{"compound": "La₃CoSn₇", "space_group": "Amm2", "method": "r2SCAN meta-GGA", "volume [Å³ per atom]": 26.7}
{"compound": "K3Zn2SnF9", "space_group": "P-3m1", "method": "r2SCAN meta-GGA", "mean Bader charge (K) [e]": 0.90, "mean Bader charge (Zn) [e]": 1.50, "mean Bader charge (Sn) [e]": 1.67, "mean Bader charge (F) [e]": -0.82}
{"compound": "ordered W₀.₃₇₅Mo₀.₆₂₅", "space_group": "Cmmm", "method": "r2SCAN meta-GGA", "resistivity times mean free path along worst axis [×10⁻¹⁶ Ω m²]": 7.71}
{"compound": "CaCuSi₄O₁₀", "space_group": "P4/ncc", "method": "r2SCAN+U", "magnetisation [T]": 0.058}